First-principles data

1. Cr3Zn2O8(100) (space group C2/m, no. 12), 9.5 Å film: PBEsol+SOC net spin moment 0.5 μB per atom